{"compound": "O in fcc Rh (at the Σ3 (111)[1-10] coherent twin STGB)", "system": "interstitial, 5.33 solute atoms per nm²", "method": "DFT-r2SCAN", "remark": "the solute's site lies off the boundary plane", "smallest distance between an oxygen atom and any rhodium atom [Å]": 1.92, "O solute Bader net charge [e]": -0.87, "grain boundary expansion relative to the clean boundary, measured along the boundary normal [Å]": 0.45}